Simulation summary

| crystal | system | functional | remark | result |
|---|---|---|---|---|
| a-In–Ga–Zn–O with cation ratio In:Ga:Zn = 3:1:2 | In atom (bonded to 6 O; 3.51 Å from the defect) at an O vacancy holding one H (charge +1; as H on metal; the missing O was bonded to 3 In and 1 Zn; nearest metals Zn at 1.8 Å, In at 2.1 Å, In at 2.5 Å, In at 2.6 Å and Zn at 3.6 Å) | r²SCAN | such values missed their lab check, which had only other elements; a learned potential made the glass | QCC C_Q for In-115 -81 MHz; EFG asymmetry parameter η 0.79 |
| zinc blende GaN with Er on 16.7% of the cation sites | stress-free, one quasi-random Ga40Er8N48 cell | r2SCAN+rVV10 | - | cell volume per cation 24.41 Å^3 |
| CF2 adsorbed on hydroxylated wurtzite ZnO(10-10), with 3.0 terminal OH, 3.0 bridging OH and 3.0 H2O per nm² | coverage 0.75 per nm², intact | RPBE-D3//r2SCAN+rVV10 | not checked against measurements; at best metastable, as a reacted form is lower in r2SCAN+rVV10; a bond of the surface opens | adsorbate binding energy Eb (more negative = stronger binding) -1.43 eV |
| hydroxylated tetragonal SrTiO3(001), SrO-ended, with 3.3 OH that bridge two Sr and 3.3 lattice OH per nm² | etch step *Sr + *OH + HF(g) + NH3(g) → *Sr-F + H2O(g) + NH3(g) (HF turning OH into H2O, with NH3 as the proton's relay, with its F going to Sr), 1.21 nm² supercell | r2SCAN+rVV10 | not checked against measurements; the surface is metastable, as it has a lower form | joint adsorption energy of both molecules prior to reaction, with negative values for bound states -1.57 eV; reaction energy ΔE = E(separated products) − E(separated reactants) -0.80 eV; reaction energy from the separated reactants to the adsorbed products, before desorption -2.14 eV; total desorption energy of both volatile products 1.33 eV |